Simulation summary

1. MoN₂ [P-6m2, No. 187], under 16 GPa: DFT-HSE06 computed direct band gap 1.950 eV
2. LuInO₃ [Imma, No. 74]: DD-PBE0 computed direct band gap 3.839 eV
3. Zn₂GeO₄ [Imma, No. 74]: DFT-HSE06 computed direct band gap 3.100 eV; vs experiment: Zn2GeO4 (R-3): band gap = 4.68 eV
4. Cd₆Te₅Se [Cm, No. 8], +2.25% equibiaxial strain in (010): rev-vdW-DF2 computed direct band gap 0.155 eV
5. SrBiS2Cl [C2/m]: DFT-PBEsol computed direct band gap 2.054 eV
6. Sr₅CaO₆ [C2/m, No. 12]: DFT-HSE06 computed direct band gap 4.922 eV
7. RbBiSTe [R3m]: DFT-HSE06 computed direct band gap 2.035 eV
8. BeCdO₂ [I-42d, No. 122]: QSGW computed direct band gap 4.124 eV